Calculated properties

Within PBEsol, a sheet of Pb2 S1 Se1 (remark: doubtful) is found to have an ionization potential of 4.32 eV.
A sheet of Mo1 O6 W1 was studied in r²SCAN (remark: doubtful), where its ionization potential equals 9.14 eV.
Within HSE06, a sheet of Mo2S2SeTe (remark: doubtful) is found to have an ionization potential of 6.08 eV.
A sheet of CdBr2 was studied in HSE06, where its ionization potential equals 8.00 eV.
A sheet of Se1 Sn2 Te1 was studied in HSE12, where its ionization potential equals 4.29 eV.
Within r²SCAN, a sheet of Mo2 S6 W1 (+3% biaxial strain in its plane) is found to have an ionization potential of 5.86 eV.
Within PBEsol, a sheet of Sb1 Sc1 Se3 (+1.6% biaxial strain in its plane) (remark: doubtful) is found to have an ionization potential of 6.24 eV.
A sheet of S2 Sb2 Se1 (+3% biaxial strain in its plane) was studied in PBEsol, where its ionization potential equals 5.28 eV.
A sheet of Mo1 S3 Te1 W1 was studied in WC (remark: doubtful), where its ionization potential equals 5.87 eV.
A sheet of Bi1 Ge1 Sc1 Te4 (+1.5% biaxial strain in its plane) was studied in vdW-DF2 (remark: doubtful), where its ionization potential equals 6.21 eV.
Within SCAN, a sheet of Hg6TeS3Se2 (+1.6% biaxial strain in its plane) (remark: doubtful) is found to have an ionization potential of 5.53 eV.
Within HSE06@PBE, a sheet of S3 Sb2 (+1.6% uniaxial strain along a shortest lattice vector) is found to have an ionization potential of 5.90 eV.